First-principles data

With r2SCAN, we obtain for Mo₅Ge₃ (I4/mcm, No. 140) (-2.25% uniaxial strain along [110], other dimensions held) a density of states within about 0.4 eV of the Fermi energy of 0.627 states/eV per atom, a strain energy E_s of 10.22 meV/atom and a uniaxial stress (tension positive) of -9.999 GPa.